Crystal  Case  Method  Remark  Change in the vacuum energy level from the adsorbate-free to the adsorbate-covered surface [eV]
clean (111)-oriented Cu2O surface  reacted 1,3-dimethylimidazol-2-ylidene (turned into C5H8N2O (with O from the slab, with no bond to the surface)), adsorption density 0.81 nm⁻²  r2SCAN on r2SCAN+rVV10 geometries  another termination may be more stable; the surface is metastable, as it has a lower form; includes a rearrangement of the slab; other products may be lower  -1.37
pristine bixbyite-type In2O3(111)  reacted HBr (split into Br (on In) and H (on O)), adsorption density 0.56 nm⁻²  r2SCAN on r2SCAN+rVV10 geometries  other products may be lower  -0.04